rev-vdW-DF2 run on Ga2Al2BP5 in R3m, +1.5% biaxial strain in the (10-10) plane finished: calculated minimum direct band gap = 0.772 eV
r2SCAN+D3(BJ) run on Te2O3F2 in P-1, +2% biaxial strain in the (001) plane, other dimensions held finished: calculated minimum direct band gap = 4.021 eV
GW (G₀W₀@r2SCAN) run on CsLi2P in R-3m finished: calculated minimum direct band gap = 1.827 eV
optB88-vdW run on ZnAlGaSe2STe in P1 finished: calculated minimum direct band gap = 1.605 eV